Calculated properties

r2SCAN+rVV10 run on zinc indium telluride (I-4, no. 82) finished: theoretical density = 5.72 g/cm^3, formation energy with respect to competing phases = -17 meV/atom, atomization energy per atom = 2.90 eV/atom [observed: density = 5.83 g/cm³ (defect chalcopyrite)]
r2SCAN run on lithium tantalum oxide Li8TaO6 (P-1, no. 2) (remark: without LO-TO splitting) finished: highest phonon wavenumber at q = 0 (without LO–TO splitting) = 697 cm-1
r2SCAN run on zinc tungsten oxide Zn2WO4 (C2/c, no. 15), (22-1)-oriented surface finished: surface formation energy = 0.39 J m⁻²
r2SCAN run on bismuth tungstate (Aea2, no. 41), (111)-oriented surface finished: surface formation energy = 0.66 J m⁻²
r2SCAN run on scandium telluride Sc3Te4 (I4/mmm, no. 139) finished: theoretical density = 5.39 g/cm^3, formation energy with respect to competing phases = 80 meV/atom, atomization energy per atom = 4.39 eV/atom, N(E_F) = 0.36 per eV per atom
r2SCAN run on lanthanum borate (Pnma, no. 62) finished: net spin moment = 0.00 μ_B/atom
r2SCAN run on zirconium telluride Zr2Te3 (P-31c, no. 163), (11-24)-oriented surface finished: surface formation energy = 0.54 J m⁻²
r2SCAN run on samarium aluminum hydride SmAlH6 (R-3m, no. 166) finished: ion-clamped dielectric constant (r²SCAN) = 6.15